Calculated properties

- tetragonal HfH₂(101)/trigonal HfTe₂(0001) interface: r²SCAN+rVV10 work of separation 0.717 J/m², shortest distance across 2.68 Å, contact potential -1.02 eV
- AlP/AlAs₁₋ₓPₓ (x = 0.75) interface on AlP(001): HSE06 + SOC electron barrier from the first layer into the second 0.0135 eV, hole barrier from the first layer into the second -0.235 eV, calculated first layer's gap 2.25 eV, calculated second layer's gap 2.03 eV
- Ag(001) in contact with anti-rutile-structured Ti₂N(110): r²SCAN+rVV10 work of separation 2.54 J/m², work of adhesion (at most twice the metal's surface energy) 2.54 J/m², contact angle 16.6 degrees, spacing 1.70 Å
- InAlAs₂(110) covered by ScSi: r²SCAN interface energy 0.303 J/m²